With r2SCAN with spin–orbit coupling + Boltzmann transport with a constant mean free path, we obtain for SnAuCu (I4/mmm, no. 139) (relaxed using the r2SCAN functional) (remark: the same calculation in r2SCAN missed its lab check) an apparent carrier density from the size of the mean Hall coefficient at 295 K of 11.3 ×10²² cm⁻³ and a Hall mobility at 295 K per nm of mean free path of 0.495 cm²/(V s).
With r2SCAN, we obtain for a Zn atom (bonded to 4 O; 3.96 Å from the defect) at an O vacancy holding two H (charge +2; as one H on metal and a hydroxyl; the missing O was bonded to 1 In, 1 Ga and 2 Zn; nearest metals Ga at 1.8 Å, In at 2.1 Å, Zn at 2.4 Å, Zn at 2.5 Å and In at 3.5 Å) in amorphous InGaZnO4 quenched at 270 K/ps (remark: not checked against measurements; a learned potential made the glass; without the cell's charged background, about 0.2 eV higher per unit of positive charge; with the core hole its sign may differ) an initial-state Zn 1s binding-energy shift (relative to its element's mean in the defect-free film) of 0.26 eV and an initial-state Zn 1s binding-energy shift (relative to the same atom without the defect) of 0.24 eV.
With scalar-relativistic ωB97M-V, we obtain for a two-atom system of uncharged Be and Zr in free space (most stable electronic state found, E = 0 for the dissociated atoms) (remark: not checked against measurements) an interaction energy (0.35 Å apart) of 995.5 eV, an interaction energy (0.4 Å apart) of 708.9 eV, an interaction energy (0.45 Å apart) of 514.5 eV, an interaction energy (0.5 Å apart) of 381.4 eV, an interaction energy (0.6 Å apart) of 222.7 eV and an interaction energy (0.7 Å apart) of 137.7 eV.
With r2SCAN, we obtain for AlTiN2 (I41/amd, no. 141) (atomically ordered alloy) a lattice constant a of 4.155 Å and a lattice constant c of 8.316 Å.
With ωB97X-D3(BJ), we obtain for gaseous WO2Br2⁺ (doublet, cation of: dibromodioxotungsten) a O-W-O angle of 101 degrees.
Calculations on a Si dangling bond (backed by three Si, a model of the Pb1 centre) near the interface of SiO2 on Si(001) under 1.5% biaxial compression (in the silicon, 1.0 Å away from interface 1) with HSE06 (remark: one site in one model; this method failed its lab check) yield a transition level above valence band of Si (+1/0) of 0.03 eV, a transition level below conduction band of Si (+1/0) of 0.92 eV, a transition level above valence band of amorphous SiO2 (+1/0) of 3.57 eV, a transition level below conduction band of amorphous SiO2 (+1/0) of 3.90 eV, a transition level above valence band of Si (0/-1) of 0.95 eV and a transition level below conduction band of Si (0/-1) of 0.00 eV.
Calculations on Tl2Mg5 (Ibam, no. 72) (DFT-r2SCAN optimised structure, c_0 < a_0 < b_0) with LAK yield a product ρλ of resistivity and mean free path (constant mean free path, along a) of 16.5 ×10⁻¹⁶ Ω m², a product ρλ of resistivity and mean free path (constant mean free path, along b) of 15.0 ×10⁻¹⁶ Ω m², a product ρλ of resistivity and mean free path (constant mean free path, along c) of 15.9 ×10⁻¹⁶ Ω m² and a product ρλ of resistivity and mean free path (constant mean free path, from the conductivity's mean over directions) of 15.8 ×10⁻¹⁶ Ω m².
With LDA, we obtain for wurtzite Al0.67Sc0.33N with Ca on 4.17% of the cation sites and O on 4.17% of the anion sites (stress-free, one quasi-random Al30Sc16Ca2N46O2 cell, single domain) (remark: the same calculation in r2SCAN+rVV10 missed its lab check) a piezoelectric constant d33 of 46.4 pm/V, a piezoelectric constant d31 of -15.9 pm/V, a piezoelectric constant d15 of -2.4 pm/V and a piezoelectric constant d33,f of a clamped film (along c) of 19.85 pm/V.
Calculations on acid hydrolysis of the Si–N bond in the silicon nitride cluster model Si(NH2)2(OH)-NHSiH3 by H3O⁺ in aqueous solution (no further explicit waters, etchant at 1 mol/L, an alternative to the lowest path found, associative path) with DLPNO-CCSD(T)/CBS//B3LYP-D4 plus ωB97M-V/SMD solvation (remark: this method missed its lab check; with so few waters the separated reactants lie too high, so the etchant seems too reactive; ωB97M-V's Si-N barriers are far below those from measured etch rates) yield a Gibbs energy barrier at 25 °C (largest rise from the reactants or any minimum reached first) of 137.9 kJ/mol.
With PBE0-D3(BJ)/SMD//B3LYP-D4, we obtain for Si-Si bond cleavage in SiH2(SiH3)-SiH3 (a cluster model of silicon) by HF2⁻ in aqueous solution (extra explicit waters: 3, etchant: 1 M, mechanism: associative) (remark: this method missed its lab check) a Gibbs energy of the product complex relative to the separated reactants (25 °C) of -32.0 kJ/mol.
Calculations on the reactant complex of the gas-phase oxidative addition Ir(EtCp) + NH3 → IrH(EtCp)(NH2) (triplet) with PBE0-D3(BJ)//ωB97X-D3(BJ) (remark: not checked against measurements; strong spin-orbit coupling is left out) yield an enthalpy at 298 K relative to the separated reactants of -157.0 kJ/mol.
Calculations on a two-atom system of uncharged K and Cd in free space (energies in the center-of-mass system, collision at zero impact parameter, lowest state found) with scalar-relativistic Hartree-Fock (remark: not checked against measurements) yield a distance of closest approach (at 1000 eV) of 0.592 Å and a distance of closest approach (at 3000 eV) of 0.4011 Å.
Calculations on the reaction 2 Ru(s) + Si2H6(g) → 2 RuSi(s) + 3 H2(g) with rev-vdW-DF2 (remark: not checked against measurements) yield an electronic reaction energy of -2.89 eV, a reaction free energy with each gas at 1 bar (200 °C) of -3.89 eV, a reaction free energy with each gas at 1 bar (300 °C) of -4.07 eV and a reaction free energy with each gas at 1 bar (400 °C) of -4.26 eV.
Calculations on aqueous complex formation ([Co(H2O)6]^2+ + C6H4N3^- = [Co(C6H4N3)(H2O)5]^+ + H2O) (ligand, in any protonation state: benzotriazole) with PBE0-D3(BJ)/SMD//B3LYP-D4 with no outer waters (remark: the same calculation in ωB97M-V/SMD missed its lab check; the method's mean absolute error on like measurements is 8.8 log units) yield a log10 of the binding constant at 25 °C of 8.4.
With PBEsol on r2SCAN geometries, we obtain for vacancy-mediated migration of Ru in Rh (Fm-3m, no. 225) (Rh-site substitutional–vacancy pair, vacancy also on the Rh site) (remark: not checked against measurements) a migration barrier (in all three dimensions) of 2.38 eV, a top of the highest hop in which the guest moves (above the lowest guest-vacancy pair) of 2.38 eV and a solute-vacancy binding energy (positive if they attract) of 0.00 eV.
With scalar-relativistic ωB97M-V, we obtain for an isolated pair of neutral Co and Hg atoms (lowest electronic state found, head-on collision, by centre-of-mass energy) (remark: not checked against measurements) a distance of closest approach (at 1000 eV) of 0.658 Å and a distance of closest approach (at 3000 eV) of 0.4812 Å.
Calculations on Mo substituted at the W position in non-crystalline W64B20N16 (avg. over sites) with PBEsol on r2SCAN geometries (remark: not checked against measurements; a learned potential made the glass) yield a substitution energy (against bulk Mo and bulk W) of -0.22 eV.
With DD-PBE0, we obtain for oxygen vacancy in amorphous indium–zinc oxide (In:Zn atomic ratio 1:3) (E_F at CBM, ½O2 as reference state, 153-atom structure no. 3) (remark: a learned potential made the glass; not checked against measurements; the highest saddle's energy is only estimated) a lowest formation energy plus long-range migration barrier (charge +2) of 3.94 eV.
Calculations on an ordered alloy with Al on 1 of 16 Si sites in Si (Fd-3m) (neutral Si15Al cell of symmetry F-43m, in tension along [111], other stresses relaxed) with r2SCAN yield a transverse strain (perpendicular to the load and to [1-10], at 1% tensile strain) of -0.3 %, a transverse strain (perpendicular to the load and to [1-10], at 2.5% tensile strain) of -0.6 %, a transverse strain (perpendicular to the load and to [1-10], at 5% tensile strain) of -1.2 %, a transverse strain (perpendicular to the load and to [1-10], at 7.5% tensile strain) of -1.5 %, a transverse strain (perpendicular to the load and to [1-10], at 10% tensile strain) of -1.8 % and a transverse strain (perpendicular to the load and to [1-10], at 12.5% tensile strain) of -2.0 %.
Calculations on Au2Y3 (P4/mbm, no. 127) (relaxed using the r2SCAN functional) with LAK yield a product ρλ of resistivity and mean free path (constant mean free path, along a) of 26.2 ×10⁻¹⁶ Ω m², a product ρλ of resistivity and mean free path (constant mean free path, along c) of 21.1 ×10⁻¹⁶ Ω m² and a product ρλ of resistivity and mean free path (constant mean free path, from the conductivity's mean over directions) of 24.3 ×10⁻¹⁶ Ω m².
Calculations on fcc-Ir(111)/N/fcc-Ir(111) with an interfacial N areal density of 12.1 nm⁻² (stack given from the bottom upwards, close-packed rows parallel, two leads in alignment) with r2SCAN + Landauer transport (remark: this method missed its lab check on sharp joins of pure metals; an idealized interface) yield a specific resistance of 1.04 fΩ m², a mean electron reflection probability of 66.4 % and a Landauer conductance per area of 0.6363 ×10¹⁵ S/m².
Calculations on ZrSi2 (Cmcm, no. 63) (no deviation from stoichiometry) with r2SCAN + transition-state theory with r2SCAN vibrations (remark: this method missed its lab check on diffusion in compounds; a lower path may exist) yield a Arrhenius activation energy at 300 °C of the net-transport (not tracer) diffusivity of Zr (along c) of 4.70 eV, a log10 of the net-transport (not tracer) diffusivity of Zr in cm²/s at 100 °C (along c) of -62.8, a log10 of the net-transport (not tracer) diffusivity of Zr in cm²/s at 300 °C (along c) of -40.6, a log10 of the net-transport (not tracer) diffusivity of Zr in cm²/s at 400 °C (along c) of -34.5, a prefactor of the net-transport (not tracer) diffusivity of Zr (along c) of 5 cm²/s and an activation volume of the net-transport (not tracer) diffusivity of Zr (along c) of 1.47 atomic volumes.
With ωB97X-D3(BJ), we obtain for gaseous Ta(NMe2)2 (name: bis(dimethylamido)tantalum) a Ta-N distance (center to ligand) of 1.942 Å and a N-Ta-N angle of 133 degrees.
With r2SCAN-D4//ωB97X-D3(BJ), we obtain for the gas-phase ligand exchange IrCp(CO)2 + AlCl3 → IrCl(CO)2 + AlCpCl2 (remark: not checked against measurements; one step's saddle wasn't found in DFT) a transition-state enthalpy at 298 K (relative to the separated reactants, singlet path, step 2 of 2) of 17.6 kJ/mol.